{"formula": "decomposition of surface-bound SiH4 to surface-bound SiH3 and H on Mo(110) with 10.7 coadsorbed O atoms per nm²", "case": "1.12 nm² cell", "xc": "r²SCAN+rVV10//rev-vdW-DF2", "remark": "the same calculation in rev-vdW-DF2 missed its lab check on clean surfaces' barriers; the layer has a lower arrangement that the search missed; any barrier to entering the layer is left out", "energy of the transition state relative to the gas-phase reactant [eV]": -0.28}